DFT results

When the (221) Nb₆PtCu surface [Pm3̄, #200] is calculated with DFT (r2SCAN), the E_vac − EF is 3.9 eV.

We ran r2SCAN+rVV10 on Cu₈Mg₁₆In₇WSe₃₂ [P1, #1] and found that its E_form is -0.9 eV/atom.